First-principles data

[GGA-PBE] Rb2FCl in Pma2, -0.5% uniaxial strain along [100]: ΔE vs. the undeformed cell = 0.137 meV per atom, axial stress under uniaxial loading (tensile positive) = -0.162 GPa
[MACE-MPA-0 (machine-learned potential)] PbTiO3 in Amm2, -3% biaxial strain in the (100) plane, other dimensions held: ΔE vs. the undeformed cell = 15.54 meV per atom, mean in-plane stress σ∥ (positive = tensile) = -7.213 GPa
[PET-OMat-S (machine-learned potential)] trigonal Bi₂SnInCu₂Pd₂ in P3m1, under +3.38% shear between [11̄00] and [0001]: ΔE vs. the undeformed cell = 2.257 meV per atom, τ_shear = 1.047 GPa
[PET-OMAD-S (machine-learned potential)] cuprite Cu₂O, -1.2% isotropic strain within the (001) plane: ΔE vs. the undeformed cell = -0.039 meV per atom, mean in-plane stress σ∥ (positive = tensile) = 0.050 GPa
[MACE-MPA-0 (machine-learned potential)] monoclinic Al₂GaIn₃N₆ in Cm, +2% isotropic strain within the (100) plane: ΔE vs. the undeformed cell = 7.711 meV per atom, mean in-plane stress σ∥ (positive = tensile) = 4.527 GPa
[GGA-PBE] monoclinic PbAg₂O₂ in C2/c, -4.5% isotropic strain within the (001) plane: ΔE vs. the undeformed cell = 10.98 meV per atom, mean in-plane stress σ∥ (positive = tensile) = -2.025 GPa
[PET-MAD-S 1.6+D3(BJ) (machine-learned potential)] trigonal Si₃As₄ in P31c, -2.4% isotropic strain within the (0001) plane: ΔE vs. the undeformed cell = 9.673 meV per atom, mean in-plane stress σ∥ (positive = tensile) = -2.886 GPa
[GGA-PBEsol] orthorhombic TiZr₂HfO₈ in C222, (001) in-plane biaxial strain of +3.6%, no out-of-plane cell relaxation: ΔE vs. the undeformed cell = 38.43 meV per atom, mean in-plane stress σ∥ (positive = tensile) = 12.35 GPa
[rigid-ion Morse (force field)] Ba2SrTi3O9 in Cmmm, -2% biaxial strain in the (001) plane: ΔE vs. the undeformed cell = 7.443 meV per atom, mean in-plane stress σ∥ (positive = tensile) = -4.882 GPa
[GGA-PBEsol] VNbS4, sheet, +1% biaxial strain in its plane (remark: doubtful): ΔE vs. the undeformed cell = -2.099 meV per atom, avg. in-plane σ2D (tension > 0) = 0.987 N/m
[PET-OMat-S (machine-learned potential)] orthorhombic Al₂MnVB₂ in Amm2, +2% isotropic strain within the (001) plane: ΔE vs. the undeformed cell = 8.212 meV per atom, mean in-plane stress σ∥ (positive = tensile) = 6.165 GPa
[PBE+D3(BJ)] trigonal Pt₃S₂Se₄ in P3̄m1, -0.75% axial strain in the [112̄0] direction: ΔE vs. the undeformed cell = 0.458 meV per atom, axial stress under uniaxial loading (tensile positive) = -1.052 GPa
[SevenNet-l3i5 (machine-learned potential)] rhombohedral GaCuS₂ in R3̄m, -3% isotropic strain within the (0001) plane: ΔE vs. the undeformed cell = 14.26 meV per atom, mean in-plane stress σ∥ (positive = tensile) = -4.940 GPa
[LDA] MgO, +2.4% isotropic strain within the (111) plane: ΔE vs. the undeformed cell = 12.10 meV per atom, mean in-plane stress σ∥ (positive = tensile) = 9.200 GPa
[GGA-PBEsol] orthorhombic SnCsClI₂ in Pmmm, +0.5% isotropic strain within the (001) plane: ΔE vs. the undeformed cell = 0.168 meV per atom, mean in-plane stress σ∥ (positive = tensile) = 0.193 GPa
[GFN1-xTB (tight binding)] monoclinic ordered Ga₀.₅Al₀.₅P in Cm, +1% isotropic strain within the (010) plane: ΔE vs. the undeformed cell = 1.915 meV per atom, mean in-plane stress σ∥ (positive = tensile) = 1.389 GPa
[GGA-PBEsol] HfZrO4 in P-4m2, +1.5% biaxial strain in the (001) plane, other dimensions held: ΔE vs. the undeformed cell = 8.721 meV per atom, mean in-plane stress σ∥ (positive = tensile) = 8.728 GPa
[PET-OMat-S (machine-learned potential)] orthorhombic NiFe₄ in Fmmm, -1% isotropic strain within the (001) plane: ΔE vs. the undeformed cell = 2.129 meV per atom, mean in-plane stress σ∥ (positive = tensile) = -3.037 GPa
[GFN1-xTB (tight binding)] orthorhombic NiCo₃Si₈ in Cmmm, (001) in-plane biaxial strain of +1.6%, no out-of-plane cell relaxation: ΔE vs. the undeformed cell = 6.943 meV per atom, mean in-plane stress σ∥ (positive = tensile) = 4.585 GPa
[CHGNet 0.3.0 (machine-learned potential)] Cu, +0.8% isotropic strain within the (001) plane: ΔE vs. the undeformed cell = 0.369 meV per atom, mean in-plane stress σ∥ (positive = tensile) = 0.599 GPa
[GGA-PBEsol] orthorhombic NbCuCs₂Se₄ in Fddd, uniaxial strain ∥ [001]: +4.5%, transverse dimensions constant: ΔE vs. the undeformed cell = 3.777 meV per atom, axial stress under uniaxial loading (tensile positive) = 0.839 GPa
[r²SCAN] orthorhombic Ga₄P₂AsSb in Amm2, -1.5% axial strain in the [100] direction: ΔE vs. the undeformed cell = 2.082 meV per atom, axial stress under uniaxial loading (tensile positive) = -1.944 GPa
[PET-OMat-S (machine-learned potential)] monoclinic Mg₂GeSiN₄ in Pc, +2.25% axial strain in the [100] direction: ΔE vs. the undeformed cell = 4.694 meV per atom, axial stress under uniaxial loading (tensile positive) = 5.920 GPa
[GGA-PBE] cubic Rh₂ZnO₄ in Fd3̄m, -1% isotropic strain within the (001) plane: ΔE vs. the undeformed cell = 1.782 meV per atom, mean in-plane stress σ∥ (positive = tensile) = -2.326 GPa
[GGA-PBEsol] rhombohedral ordered Mg₀.₅Zn₀.₅O in R3̄m, -3% axial strain in the [0001] direction: ΔE vs. the undeformed cell = 7.452 meV per atom, axial stress under uniaxial loading (tensile positive) = -8.046 GPa
[MACE-MPA-0 (machine-learned potential)] cubic ErS in Fm3̄m, +2.4% axial strain in the [001] direction (remark: not the ground state): ΔE vs. the undeformed cell = 7.320 meV per atom, axial stress under uniaxial loading (tensile positive) = 4.593 GPa
[GGA-PBE] Ge2Si3 in R3m, +2.4% shear strain between [11-20] and [0001]: ΔE vs. the undeformed cell = 2.027 meV per atom, τ_shear = 1.252 GPa
[MEAM (force field)] orthorhombic Co₃Fe₅ in Cmmm, +0.75% isotropic strain within the (001) plane: ΔE vs. the undeformed cell = 1.377 meV per atom, mean in-plane stress σ∥ (positive = tensile) = 2.522 GPa
[SevenNet-l3i5 (machine-learned potential)] GeBiSbTe₄, isolated sheet, -0.5% equibiaxial in-plane strain: ΔE vs. the undeformed cell = 0.295 meV per atom, avg. in-plane σ2D (tension > 0) = -0.413 N/m
[PET-MAD-S 1.6+D3(BJ) (machine-learned potential)] orthorhombic In₇NP₆ in Imm2, under +3.6% shear between [010] and [001]: ΔE vs. the undeformed cell = 4.700 meV per atom, τ_shear = 1.726 GPa
[CHGNet 0.3.0 (machine-learned potential)] rock-salt SrTe in Fm-3m, +1% uniaxial strain along [111]: ΔE vs. the undeformed cell = 0.126 meV per atom, axial stress under uniaxial loading (tensile positive) = 0.107 GPa
[GGA-PBE] orthorhombic Sc₄YN₅ in Immm, -3% isotropic strain within the (100) plane: ΔE vs. the undeformed cell = 31.70 meV per atom, mean in-plane stress σ∥ (positive = tensile) = -14.27 GPa